Simulation summary

r2SCAN on HSE06 geometries predicts that the Ca(Al)-F(O) associate in sapphire (alumina) (charge +2, spin 1, about C1 symmetry, nucleus: Ca with 1 F at 2.10 Å and 5 O at 2.14 to 2.28 Å, part of the defect, 4.06 Å from the atom with the most spin) (remark: the isotropic part lacks core polarization) has an isotropic ⁴³Ca hyperfine coupling a of -11.0 MHz and an axial ⁴³Ca hyperfine coupling b (A∥ = a + 2b) of 1.75 MHz.